| formula | system | theory | remark | photon energy at which the O K-edge absorption cross section first reaches 0.25 Mb [eV] | center of mass of the O K-edge XAS spectrum between 528 and 548 eV [eV] | energy position of peak 1 of 3 in the O K-edge X-ray absorption near-edge structure [eV] | energy of the 2nd of 3 maxima in the oxygen K-edge X-ray absorption spectrum [eV] | energy of the 3rd of 3 peaks in the O K-edge XAS spectrum [eV] |
|---|---|---|---|---|---|---|---|---|
| InGaZnO4 (amorphous) | O atom (neighbours Zn at 1.85 Å (which has 3 O), Ga at 1.92 Å (4 O), Zn at 2.14 Å (4 O), In at 2.41 Å (6 O); 1.92 Å from the defect) at an O vacancy (charge +2; the missing O was bonded to 1 Ga and 2 Zn; nearest metals Zn at 2.0 Å, Zn at 2.0 Å, Ga at 2.6 Å, Ga at 2.9 Å and In at 3.7 Å), broadening of 1 eV, energy axis shifted so the ZnO peak matches experiment | r2SCAN with a full core hole | such values missed their lab check; a learned potential made the glass; includes a lasting rearrangement of the glass | 531.92 | 538.80 | 533.3 | 537.6 | 543.2 |